## surface step Ir(hfac)* → Ir* + hfac* on Ir(100), hfac: hexafluoroacetylacetonate
harmonic transition-state theory on rev-vdW-DF2 results
remark: this method missed its lab check on barriers; an earlier saddle may be higher; no saddle was found on the path
log10 of the forward rate constant in s⁻¹ (200 °C): 5.4
log10 of the forward rate constant in s⁻¹ (300 °C): 6.9
log10 of the forward rate constant in s⁻¹ (400 °C): 8.0
log10 of the backward rate constant in s⁻¹ (300 °C, per site at unit coverages): 5.2

## reaction MoCp(CO)2(NO)* → MoCp(CO)(NO)* + CO* on Mo(321) precovered with 10.8 NH per nm², 1.67 nm² cell
harmonic transition-state theory on r2SCAN+rVV10//rev-vdW-DF2 results
remark: the same calculation in rev-vdW-DF2 missed its lab check on clean surfaces' barriers; the surface itself rearranges; an adsorbed state may be short-lived; it may split as it lands; the saddle has no imaginary mode on a rigid slab; an earlier saddle may be higher; may be too fast, as any rise to the separated fragments isn't counted
log10 of the forward rate constant in s⁻¹ (200 °C): 13.0
log10 of the forward rate constant in s⁻¹ (300 °C): 13.1
log10 of the forward rate constant in s⁻¹ (400 °C): 13.1